Q: What does r²SCAN give for VWIrPt (Pmmm, No. 47)?
A: The iridium electric field gradient (V_zz) is -7.84 ×10²¹ V/m², the Ir quadrupolar asymmetry parameter η_Q is 0.20, the absolute value of eQV_zz/h at the iridium nucleus is 155 MHz, the Ir NQR frequency ν_NQR (highest line) is 77.8 MHz, the platinum electric field gradient (V_zz) is 3.65 ×10²¹ V/m² and the Pt quadrupolar asymmetry parameter η_Q is 0.77.